Computed values

We ran DFT-r2SCAN on a randomly substituted solid solution of Ti3Al0.5In0.5C (Pm-3m) and found that its average Ti–Al nearest-neighbor distance is 2.94 Å and its average Ti–In nearest-neighbor distance is 3.00 Å.

We ran DFT-r2SCAN on the (100) surface of CaIrZn2 (Cmcm) (ending in CaIrZn2 over CaIrZn2) and found that its outward relaxation of surface Ca atoms relative to the slab center is -0.02 Å, its outward relaxation of surface Ir atoms relative to the slab center is -0.09 Å and its outward relaxation of surface Zn atoms relative to the slab center is -0.10 Å.

When Li on Cd's site in AgCd2InSe4 (I-42m) (in the growth that favours it most) is calculated with r²SCAN+rVV10 with HSE06 band edges, the formation energy (E_F = E_g/2) is 0.45 eV.

We ran DFT-HSE06 on interstitial Sr in Sr2NF (Fd-3m) (remark: further charges may be stable) and found that its (2+/1+) CTL above the VBM is 1.76 eV and its (2+/1+) CTL below the CBM is 0.69 eV.